Q: What does r²SCAN+rVV10 give for diethylzinc adsorbed on a full inhibitor layer of butanethiol (bound by BuSH + OH* → C4H9S* + H2O; 3.3 per nm²) on amorphous HfO2 surface with an OH density of 6.7 nm⁻² (1.19 nm² cell) (remark: one patch of a glass that a learned potential made)?
A: The minimum Zn(molecule)–S(inhibitor) distance is 2.62 Å, the Zn height of the precursor above the pristine layer's top heavy atom is -1.4 Å and the net Bader charge of the adsorbed molecule is -0.07 e.